{"formula": "AlClI3 adsorbed on Al3Sc(111) exposing both Al and Sc atoms", "xc": "rev-vdW-DF2", "remark": "some starts fell apart, so it may be short-lived", "smallest bond length between I of the adsorbate and Sc of the surface [angstrom]": 3.09, "length of the Al–Cl bond in the adsorbed state [angstrom]": 2.11, "length of the Al–I bond in the adsorbed state [angstrom]": 2.62}